DFT results

Li2AgPd [No. 225] by RPBE → bulk modulus 55 GPa
Ba2ZrRuO6 [No. 123] by SevenNet-0 (machine-learned potential) (remark: not the ground state) → bulk modulus 149 GPa
HfTaNbC3 [P-3m1], P-3m1 order with 33% unlike pairs by PET-OMat-S (machine-learned potential) → bulk modulus 273 GPa
TiWPtCu [No. 99] by EAM (force field) (remark: doubtful: it relaxed to a cell whose proportions differ from the given one's by over 8%) → bulk modulus 182 GPa